Task: estimate the optB88-vdW//r2SCAN+rVV10 result for the reaction Ru(tmm)(CO)3 → Ru(tmm)(CO)2* + CO (Ru(tmm)(CO)3 = tricarbonyl(trimethylenemethane)ruthenium) at a full inhibitor layer of 1,2,4-triazole (bound by triazole + OH* → C2H2N3* + H2O; 3.4 per nm²), less one molecule per cell, on amorphous SiO$_{2}$ with 4.1 OH/nm² (1.45 nm² cell) (remark: not checked against measurements; one patch of a glass that a learned potential made; the slab has a lower form).
Answer: transition-state energy (relative to the separated reactants) 1.05 eV, activation barrier (from the adsorbed state) 1.90 eV, shift of the transition-state energy by the inhibitor (inhibited less uninhibited surface, each at its best site) 0.34 eV, reaction energy (from the separated reactants to the adsorbed products) 0.73 eV and reaction energy (from the separated reactants to the separated products) 1.09 eV